First-principles data

[r²SCAN+SOC] AlRhMoNb in P4mm: N(E) within ~0.2 eV of E_F = 0.803 states/eV per atom, average v_F = 2.854 10⁵ m/s
[PBEsol] rock-salt TiC in Fm-3m, (001) in-plane biaxial strain of +2.4%, no out-of-plane cell relaxation: product of resistivity and electron mean free path in the ab plane = 24.05 10⁻¹⁶ Ω m², bulk resistivity × MFP, c direction = 25.57 10⁻¹⁶ Ω m², energy relative to the unstrained structure = 22.19 meV per atom, mean in-plane stress σ_∥ (positive = tensile) = 14.08 GPa